{"formula": "In-site Cu with added H close to the a-HfO2/a-In2O3 interface", "case": "a-In2O3 side of interface 1, d = 3.2 Å", "xc": "HISS", "remark": "one site in one model; shallow levels aren't counted; includes a wider rearrangement of the stack; a more oxidized form may be more stable; its depth differs with its charge", "equilibrium trap charge state with EF at Ev of a-In2O3 [e]": 4, "defect charge state with the Fermi level at the conduction band edge of amorphous In2O3 [e]": 0.00}